{"compound": "Bi5SbSe3Te6", "space_group": "Cm", "system": "sheet, 1 layer", "method": "HSE06+D3(BJ)", "calculated bandgap energy [eV]": 1.22}